crystal & space group & system & theory & remark & result \\
\hline
LaYAl$_{2}$O$_{6}$ & No. 44 & uniaxially strained by +0.8% along [100] & DFT (r2SCAN) & - & calculated energy gap 4.61 eV \\
C9H7As3 & P-1 & at 1 GPa & r²SCAN+D3(BJ) & without LO-TO splitting & highest Γ-point phonon frequency 3210 cm⁻¹ \\
MnRuBr$_{6}$ & No. 12 & - & r²SCAN+rVV10 & - & density of states within about 0.2 eV of the Fermi energy 0.332 states/eV per atom; near-E$_{F}$ spin polarization -9.60 %; highest spin moment of any atom 4.417 μ_B \\
chromium(II) chloride (CrCl$_{2}$) & No. 4 & - & r²SCAN+rVV10 & - & calculated energy gap 1.25 eV \\
ZrW2NbC4 & C2/m & - & vdW-DF2 & - & density of states within about 0.2 eV of the Fermi energy 0.293 states/eV per atom \\
Ti$_{3}$GaN$_{2}$ & No. 194 & at 10 GPa & DFT (r2SCAN) & - & density of states within about 0.4 eV of the Fermi energy 0.447 states/eV per atom \\
Zn4BiSe2Cl & I4/mmm & - & MACE-MPA-0 (machine-learned potential) & - & volume per atom 21.1 Å^3/atom \\
Mg$_{5}$ZnSTe$_{5}$ & No. 156 & - & DFT (r2SCAN) & - & ΔH$_{f}$ -1.04 eV atom⁻¹ \\
BaPdS$_{2}$ & No. 63 & ε$_{biax}$ = -3% in the (001) plane & optB88-vdW & doubtful & directionally averaged hole effective mass (harmonic mean) 1.270 m_0 \\
Mg$_{3}$HgTeSe$_{3}$ & No. 44 & - & SCAN & doubtful: it includes the strain energy of another functional's geometry & ΔH$_{f}$ -1.02 eV atom⁻¹ \\
carbon disulfide (CS$_{2}$) & No. 136 & - & DFT (LDA) & - & calculated energy gap 2.33 eV \\
ZrRuCoMg & No. 216 & in the ZrRuCoAl lattice & hybrid DFT (HSE06) & - & calculated energy gap 0.00 eV \\